Computed values

trigonal CuAuSb2 [P-3m1, #164]
functional: PET-OMat-S (machine-learned potential)
lowest optical-branch frequency at the BZ center (negative for an imaginary mode): 64.96 1/cm

trigonal ordered Ga0.5Al0.5Sb [P3m1, #156]
functional: PBEsol
lowest optical-branch frequency at the BZ center (negative for an imaginary mode): 30.37 1/cm

wurtzite zinc sulfide, under uniaxial strain of +0.75% in the [0001] direction
functional: PET-OMat-S+D3(BJ) (machine-learned potential)
lowest optical-branch frequency at the BZ center (negative for an imaginary mode): 70.54 1/cm

L21 AlFe2V, (110) plane strained biaxially by -1%
functional: PBE
lowest optical-branch frequency at the BZ center (negative for an imaginary mode): 235.9 1/cm

hexagonal palladium sulfide [P63/mmc, #194]
functional: r²SCAN
lowest optical-branch frequency at the BZ center (negative for an imaginary mode): 86.27 1/cm

cubic LaAlO3 [Pm-3m]
functional: PET-MAD-S 1.6 (machine-learned potential)
lowest optical-branch frequency at the BZ center (negative for an imaginary mode): 154.4 1/cm

orthorhombic hafnium silicate [Cmmm, #65], under uniaxial strain of +1.5% in the [001] direction
functional: PET-OMat-S (machine-learned potential)
lowest optical-branch frequency at the BZ center (negative for an imaginary mode): 140.9 1/cm

wurtzite CuCl [P63mc]
functional: r²SCAN
lowest optical-branch frequency at the BZ center (negative for an imaginary mode): 43.48 1/cm

monoclinic Pt3Fe2Mn [P2/m, #10]
functional: PET-OMat-S (machine-learned potential)
lowest optical-branch frequency at the BZ center (negative for an imaginary mode): 57.62 1/cm

monoclinic CuCsH4SO5 [Cm, #8]
functional: MACE-MPA-0 (machine-learned potential)
lowest optical-branch frequency at the BZ center (negative for an imaginary mode): -68.35 1/cm

β-gallium selenide
functional: PET-OMAD-S+D3(BJ) (machine-learned potential)
lowest optical-branch frequency at the BZ center (negative for an imaginary mode): 23.33 1/cm

rhombohedral Al3Ti2 [R-3m, #166]
functional: PBEsol
lowest optical-branch frequency at the BZ center (negative for an imaginary mode): 45.67 1/cm

orthorhombic GeSi2 [Imm2, #44], at p = 2 GPa
functional: AM05
lowest optical-branch frequency at the BZ center (negative for an imaginary mode): 96.48 1/cm

trigonal ZnCd3Se2Te2 [P3m1, #156], uniaxial ε_[0001] = -4.5%, ε_⊥ = 0
functional: Stillinger-Weber (force field)
lowest optical-branch frequency at the BZ center (negative for an imaginary mode): 43.32 1/cm

orthorhombic FeGeSi [Cmmm, #65]
functional: PET-OMat-S (machine-learned potential)
lowest optical-branch frequency at the BZ center (negative for an imaginary mode): 99.80 1/cm

cubic HgPd2Ti [Fm-3m, #225], cell parameters taken from TiPd2Zn
functional: PBEsol
lowest optical-branch frequency at the BZ center (negative for an imaginary mode): 157.4 1/cm

monoclinic tantalum diarsenide [C2/m, #12]
functional: PET-OMAD-S+D3(BJ) (machine-learned potential)
lowest optical-branch frequency at the BZ center (negative for an imaginary mode): 122.8 1/cm

orthorhombic NbTaHf2N4 [Pmm2, #25]
functional: SevenNet-0 (machine-learned potential)
lowest optical-branch frequency at the BZ center (negative for an imaginary mode): -29.76 1/cm

SnZr2O6 [C2]
functional: rigid-ion Morse (force field)
remark: doubtful
lowest optical-branch frequency at the BZ center (negative for an imaginary mode): 28.00 1/cm

monoclinic MoHfO5 [C2/m, #12], under uniaxial strain of -2.4% in the [100] direction
functional: PET-OMat-S (machine-learned potential)
lowest optical-branch frequency at the BZ center (negative for an imaginary mode): 27.91 1/cm

monoclinic Nb3TaAs2Sb2 [Cm, #8]
functional: MACE-MPA-0 (machine-learned potential)
lowest optical-branch frequency at the BZ center (negative for an imaginary mode): 88.09 1/cm

tetragonal ordered CdS0.5Te0.5 [P-4m2, #115]
functional: WC
lowest optical-branch frequency at the BZ center (negative for an imaginary mode): 39.06 1/cm

orthorhombic ordered Mg0.5Zn0.5O [Cmmm, #65], (001) plane strained biaxially by +1.6%
functional: PBE
lowest optical-branch frequency at the BZ center (negative for an imaginary mode): 75.36 1/cm

BaTe2 [I4/mcm], +2% biaxial strain in the (001) plane
functional: r²SCAN
lowest optical-branch frequency at the BZ center (negative for an imaginary mode): 27.04 1/cm